First-principles data

According to Ziman's formula (on r2SCAN's electron-phonon coupling, with PBEsol's spin-orbit correction), hafnium monoboride (HfB) (Cmcm, #63) (spin-orbit: if heavy) has a temperature coefficient of the phonon-limited resistivity at 300 K of 0.418 % per K.
According to Ziman's formula (on r2SCAN's electron-phonon coupling, with PBEsol's spin-orbit correction), Mo3Re2C4 (R3m, #160) (spin-orbit: if heavy) has a temperature coefficient of the phonon-limited resistivity at 300 K of 0.429 % per K.
At the Ziman's formula (on r2SCAN's electron-phonon coupling, with PBEsol's spin-orbit correction) level, Hf2ZrB4N (R-3m, #166) (spin-orbit: if heavy) shows a temperature coefficient of the phonon-limited resistivity at 300 K of 0.468 % per K.
According to Ziman's formula (on r2SCAN's electron-phonon coupling, with PBEsol's spin-orbit correction), Hf2BeB3 (P-6m2, #187) (spin-orbit: if heavy) has a temperature coefficient of the phonon-limited resistivity at 300 K of 0.486 % per K.
According to Ziman's formula (on r2SCAN's electron-phonon coupling, with PBEsol's spin-orbit correction), MgHf3B8 (P6/mmm, #191) (spin-orbit: if heavy) has a temperature coefficient of the phonon-limited resistivity at 300 K of 0.523 % per K.
According to Ziman's formula (on r2SCAN's electron-phonon coupling, with PBEsol's spin-orbit correction), Sc2BiS (R-3m) has a temperature coefficient of the phonon-limited resistivity at 300 K of 0.367 % per K.
At the Ziman's formula (on r2SCAN's electron-phonon coupling, with PBEsol's spin-orbit correction) level, OsWRe2O12 (R-3m, #166) (spin-orbit: if heavy) shows a temperature coefficient of the phonon-limited resistivity at 300 K of 0.509 % per K.
According to Ziman's formula (on r2SCAN's electron-phonon coupling, with PBEsol's spin-orbit correction), CaHf3B8 (P6/mmm, #191) (spin-orbit: if heavy) has a temperature coefficient of the phonon-limited resistivity at 300 K of 0.529 % per K.
At the Ziman's formula (on r2SCAN's electron-phonon coupling, with PBEsol's spin-orbit correction) level, LiHf3B8 (P6/mmm) (spin-orbit: if heavy) shows a temperature coefficient of the phonon-limited resistivity at 300 K of 0.499 % per K.
At the Ziman's formula (on r2SCAN's electron-phonon coupling, with PBEsol's spin-orbit correction) level, PdPtBe4 (F222, #22) (spin-orbit: if heavy) shows a temperature coefficient of the phonon-limited resistivity at 300 K of 0.439 % per K.
At the Ziman's formula (on r2SCAN's electron-phonon coupling, with PBEsol's spin-orbit correction) level, PdPtBe2 (Fm-3m, #225) (spin-orbit: if heavy) shows a temperature coefficient of the phonon-limited resistivity at 300 K of 0.407 % per K.